indium tin telluride In2Sn3Te4 in P-3m1 / r2SCAN / enthalpy of formation -0.27 eV atom⁻¹